Relaxed structures from a DFT study of the gas-phase oxidative addition Ir(C2H4)(acac) + CH4 → IrH(C2H4)(acac)(CH3); acac: acetylacetonate

They can include metastable forms and fragments. Learned potentials proposed many of the starting structures.

A free molecule (8 C, 15 H, 1 Ir and 2 O atoms, singlet), relaxed in ωB97X-D3(BJ):
26
pbc="F F F"
Ir 1.021 0.535 -0.213
C 1.419 2.599 0.051
H 0.475 3.106 0.274
H 2.001 3.036 -0.766
C 2.072 1.851 1.048
H 3.155 1.702 1.013
H 1.622 1.778 2.047
C 2.86 -0.064 -0.91
H 3.377 -0.594 -0.086
H 2.758 -0.774 -1.748
H 3.526 0.752 -1.241
C -1.193 -2.994 -1.351
H -2.198 -3.375 -1.131
H -1.082 -2.855 -2.437
H -0.441 -3.736 -1.04
C -0.904 -1.685 -0.66
O 0.276 -1.235 -0.881
C -1.893 -1.097 0.139
H -2.838 -1.635 0.22
C -1.781 0.106 0.869
C -2.942 0.558 1.723
H -3.271 1.551 1.38
H -2.597 0.671 2.763
H -3.789 -0.14 1.693
O -0.771 0.874 0.88
H 1.137 1.068 -1.637

An intermediate (8 C, 15 H, 1 Ir and 2 O atoms, singlet), relaxed in ωB97X-D3(BJ):
26
pbc="F F F"
Ir 0.482 0.38 -0.889
C 0.897 2.36 -1.401
H 0.631 3.037 -0.58
H 1.91 2.515 -1.794
C -0.124 1.848 -2.246
H -1.168 2.132 -2.067
H 0.099 1.61 -3.294
C 0.127 -3.113 1.635
H 1.189 -3.206 1.912
H -0.067 -3.847 0.838
H -0.5 -3.344 2.505
C -0.119 -1.726 1.093
O 0.599 -1.418 0.082
C -1.074 -0.904 1.709
H -1.601 -1.318 2.569
C -1.421 0.406 1.325
C -2.475 1.155 2.103
H -2.866 0.571 2.947
H -2.047 2.097 2.477
H -3.303 1.417 1.427
O -0.93 1.062 0.351
C 2.372 -0.319 -2.099
H 2.65 -1.38 -2.131
H 2.806 0.14 -1.201
H 1.211 -0.375 -2.285
H 2.724 0.219 -2.989
